copper iron vanadium oxide (CuFe2V3O12) [#2] by r2SCAN+U → K_0 102 GPa
radium neodymium tantalum oxide (Ra2NdTaO6) [#225] by r2SCAN → formation enthalpy -3.32 eV per atom